Computed values

Compound	Space group	System	Method	Remark	Calculated VBM–CBM gap [eV]
Li3P	Fm-3m	-	r²SCAN	-	1.94
Ag1 As4 In1 Si2	I-4, tetragonal	-	HSE06	-	0.90
NaLa2BiSeS	P-3m1	-	HSE06	without spin-orbit coupling	0.27
ordered Ge0.75Si0.25O2	Cmmm, orthorhombic	-	r²SCAN	-	3.21
stetindite (CeSiO4)	-	-	HSE06	-	3.33
O6 Ta1 Ti1 Y1	P3, trigonal	start: r²SCAN	GW (G0W0 from r2SCAN)	-	5.59
Fr1 Nb3 O8	P2_1/m, monoclinic	-	HSE06	-	4.91
Ba1 Bi2 Na2	R-3m, rhombohedral	-	HSE06+D3	-	0.00